compound  symmetry  case  functional  remark  directional harmonic mean hole mass ⟨1/mh*⟩⁻¹ [mₑ]
C₁₀H₁₄N₄NiO₁₀  P1̄  at p = 2 GPa  r²SCAN+rVV10  doubtful  6.004